Ru(CO)2 on O/Ru(0001) at an O precoverage of 11.8 atoms/nm² (A = 1.02 nm²) was studied in rev-vdW-DF2, where its shortest ruthenium-ruthenium bond from adsorbate to surface equals 2.65 Å, its largest Ru-C bond length inside the adsorbate equals 1.86 Å and its internal C-O bond length of the adsorbate equals 1.15 Å.